RPBE//r2SCAN+rVV10 run on surface obtained from bare amorphous Al2O3 by removing 7.2 O per nm² and filling the vacated sites with S, 1.11 nm^2 surface supercell (remark: a rebuilt layer, which a real surface needn't reach; one patch of a glass that a learned potential made) finished: shift of the vacuum level from the unmodified surface (against the potential deep in the slab) = 1.05 eV
HSE06//r2SCAN+rVV10 run on H-adsorbed GaN(10-10) (θ = 8.1 H/nm², initially adsorbate-free surface), 0.99 nm^2 surface supercell finished: shift of the vacuum level from the unmodified surface (against the potential deep in the slab) = 0.02 eV
HSE06//r2SCAN+rVV10 run on 4H-SiC(000-1), with one H on each top C atom, after adsorbing 24.4 O per nm², 0.98 nm² cell (remark: a rebuilt layer, which a real surface needn't reach; on the hexagonally stacked one of this polytype's two terraces; r2SCAN+rVV10 missed its lab check on level shifts) finished: shift of the vacuum level from the unmodified surface (against the potential deep in the slab) = 0.98 eV
RPBE//r2SCAN+rVV10 run on initially bare Si(111), with adatoms and rest atoms (2×2), after adsorbing 11.7 Cl per nm², 1.53 nm² cell (remark: a rebuilt layer, which a real surface needn't reach; r2SCAN+rVV10 missed its lab check on level shifts) finished: shift of the vacuum level from the unmodified surface (against the potential deep in the slab) = 1.03 eV
r2SCAN+rVV10 run on β-Si3N4(10-10) after N → 3 Br substitution at 2.3 sites/nm² on the clean surface, 1.32 nm^2 surface supercell (remark: a rebuilt layer, which a real surface needn't reach) finished: shift of the vacuum level from the unmodified surface (against the potential deep in the slab) = -0.02 eV
rev-vdW-DF2//r2SCAN+rVV10 run on hydroxylated tetragonal SrTiO3(001) surface with SrO termination in reconstructed form, carrying OH that bridge two Sr and lattice OH, after 3.3 OH per nm² were exchanged for F, 1.21 nm^2 surface supercell finished: shift of the vacuum level from the unmodified surface (against the potential deep in the slab) = 1.15 eV
HSE06//r2SCAN+rVV10 run on H-passivated Ge(110) slab, one H per top Ge atom, with 1.5 HCl per square nanometre adsorbed on it, 1.36 nm^2 surface supercell (remark: a rebuilt layer, which a real surface needn't reach; r2SCAN+rVV10 missed its lab check on level shifts) finished: shift of the vacuum level from the unmodified surface (against the potential deep in the slab) = 0.46 eV